Calculated properties

compound & space group & system & theory & remark & result \\
\hline
SrAl2Si2 & P-3m1, no. 164 & (11-20) facet, film thickness 6.3 Å & DFT (PBEsol) & - & surface formation energy 0.95 J/m2 \\
CoNiSi2 & Pmc2_1, no. 26 & (110) facet, film thickness 8.2 Å & DFT (r2SCAN) & doubtful: it includes the strain energy of another functional's geometry & surface formation energy 1.91 J/m2 \\
AlCl3 & C2/m, no. 12 & atomically thin sheet, layer count 1 & PBE0@PBE & - & calculated energy band gap 7.78 eV \\
wurtzite MgO & P6_3mc, no. 186 & neutral interstitial oxygen, 36-site supercell, μ_Mg at the Mg-rich limit & revTPSS & doubtful: it includes the strain energy of another functional's geometry & E_f 6.83 eV \\